compound & space group & case & functional & remark & result \\
\hline
gaseous dimethylsilane (SiH2Me2) & - & C atom (bonded to 3 H and Si; one of 2 alike), molecule in isolation & CCSD(T) with a fixed core hole on r2SCAN+rVV10 geometries & - & core-level C 1s binding-energy shift (relative to C bonded to 4 H in gaseous CH4) -0.73 eV \\
amorphous ternary oxide containing indium and gallium in a mole ratio of 3 to 1 & - & Ga atom (bonded to 4 O; 2.95 Å from the defect) at an O vacancy (charge +2; the missing O was bonded to 3 In; nearest metals In at 2.4 Å, In at 2.6 Å, In at 2.8 Å, In at 2.8 Å and Ga at 2.9 Å) & DFT (r2SCAN) & not checked against measurements; a learned potential made the glass; without the cell's charged background, about 0.2 eV higher per unit of positive charge; with the core hole its sign may differ & initial-state Ga 1s binding-energy shift (relative to its element's mean in the defect-free film) 0.04 eV; initial-state Ga 1s binding-energy shift (relative to the same atom without the defect) -0.01 eV \\
a-InGaZnO (In:Ga:Zn = 4:2:3) & - & O atom (bonded to 1 In and 3 Zn; 2.98 Å from the defect) at interstitial H (charge -1; as H on metal; nearest metals Zn at 1.6 Å, In at 2.0 Å, Zn at 2.7 Å, Zn at 2.8 Å and Zn at 3.1 Å) & HSE06 on r2SCAN geometries & such values missed their lab check; a learned potential made the glass; usually not the lowest form at this charge; includes a lasting rearrangement of the glass & quadrupole coupling C_Q of ¹⁷O -2.32 MHz \\
gaseous S3 & - & name: trisulfur & G0W0@ωB97X-D3(BJ)//ωB97X-D3(BJ) & - & binding energy of occupied level 1 (counted from the highest, with levels of like energy grouped) 9.9 eV; binding energy of occupied level 2 (counted from the highest, with levels of like energy grouped) 10.1 eV; binding energy of occupied level 3 (counted from the highest, with levels of like energy grouped) 13.6 eV; binding energy of occupied level 4 (counted from the highest, with levels of like energy grouped) 13.9 eV; binding energy of occupied level 5 (counted from the highest, with levels of like energy grouped) 14.5 eV; binding energy of occupied level 6 (counted from the highest, with levels of like energy grouped) 18.6 eV \\
ZrSi2 & Cmcm & dissolved Cu, rich limits set by the pure elements or spontaneous vacancies, ignoring other compounds & optB86b-vdW on r2SCAN geometries & not checked against measurements & equilibrium activation energy of diffusion as an interstitial, from its most stable site (Zr-rich) 3.81 eV; equilibrium activation energy of diffusion as an interstitial, from its most stable site (Si-rich) 2.80 eV \\
zinc-blende GaP & F4̄3m & Sb_Ga, charge +2, atom: Sb with 4 P at 2.49 Å, part of the defect & r2SCAN ΔSCF & such values missed their lab check, which had only other elements; one k-point can split like atoms by about 0.3 eV & core-level Sb 3d binding-energy shift (relative to Sb on Ga's site at charge 0) 1.93 eV; initial-state part of the Sb 3d shift (relative to Sb on Ga's site at charge 0) 1.95 eV; final-state (screening) part of the Sb 3d shift (relative to Sb on Ga's site at charge 0) -0.02 eV \\
hydroxylated In₂O₃(111) (bixbyite) carrying 3.4 bridging OH groups per nm² & - & etch step *In + *OH + HBr(g) → *In-Br + H2O(g) (HBr turning OH into H2O), cell area 1.78 nm² & rev-vdW-DF2//r2SCAN+rVV10 & not checked against measurements & reaction energy (from the separated reactants to the separated products) -0.74 eV; reaction energy (from the separated reactants to the separated products, at the best site found) -1.19 eV; reaction energy (from the separated reactants to the adsorbed products, before desorption) -1.65 eV \\
a single Co adatom on two layers of pseudomorphic Co on Rh(111) & - & - & DFT (PBEsol) & not checked against measurements; a lower route may have been missed; it's partly embedded in the top layer; the added element's arrangement is assumed & barrier for exchange with a surface atom 0.453 eV \\